DFT results

compound & system & functional & remark & lowest-formation-energy charge state with the Fermi level at the valence band edge of amorphous In$_{2}$O$_{3}$ [e] & stable charge q with the Fermi energy at the amorphous In$_{2}$O$_{3}$ conduction-band edge [e] \\
\hline
O vacancy with added NH near the a-HfO$_{2}$/a-In$_{2}$O$_{3}$ interface & 1.3 Å from interface 1 on the amorphous In$_{2}$O$_{3}$ side & HSE06 & one site in one model; shallow levels aren't counted; the passivant doesn't stay bonded at the defect; the defect moves or rebonds away from this site; includes a wider rearrangement of the stack; a more oxidized form may be more stable; its depth differs with its charge & 6 & 5 \\